Calculated properties

* hexagonal Sr2NiCuAs2 [P-6m2, #187], neutral missing copper atom (V_Cu), 24-atom cell, μ_i = μ_i(pure element): rev-vdW-DF2 (remark: doubtful: it includes the strain energy of another functional's geometry) defect formation energy 0.69 eV
* rhombohedral Nb2Cr3Al [R-3m, #166], neutral niobium on the aluminum site (Nb_Al), 24-atom cell, μ_i = μ_i(pure element): hybrid DFT (HSE06) (remark: doubtful: it includes the strain energy of another functional's geometry) defect formation energy 1.73 eV